[transition-state theory on r2SCAN-D4//PBE0-D3(BJ)] gas-phase reaction Al(iBu)Cl2 → AlHCl2 + Me2C=CH2 (remark: not checked against measurements; the saddle lies below the separated products): log10 of the high-pressure rate constant in s⁻¹ (200 °C) = 0.8, log10 of the high-pressure rate constant in s⁻¹ (300 °C) = 2.9, log10 of the high-pressure rate constant in s⁻¹ (400 °C) = 4.3
[DFT (r2SCAN)] ZnS in F-43m, slip by 1/2[1-10] on (110) (remark: not checked against measurements): unstable stacking fault energy (also relaxed sideways) = 1000 mJ/m², fraction of the slip at the energy's maximum (also relaxed sideways) = 0.5
[RPBE] hexagonal close-packed Ti, N interstitial migration, path: the lowest for long-range travel: migration barrier = 2.29 eV
[hybrid DFT (HSE06)] Si2ON2 in Cmc2_1, Ru_Si center (remark: a further charge may be stable): highest stable charge = 1 e